DFT results

Calculations on Cr₃Be₃C in Fd-3m with r2SCAN meta-GGA yield a magnetization M of 0.0 μB/atom. With AFQMC on cohesion (against r²SCAN), we obtain for MgZr(BO₃)₂ in C2/c an AFQMC correction to the cohesive energy of -0.02 eV atom⁻¹. Calculations on MgTi3O4 in R3 with r²SCAN+U yield a density of 4.27 g/cc, an E_compound − E_competing phases of 75 meV/atom and a total DOS at the Fermi energy of 0.07 per eV per atom. With r²SCAN+rVV10, we obtain for Ag₃ZrNbS₅ in Pc a magnetization M of 0.0 μB/atom.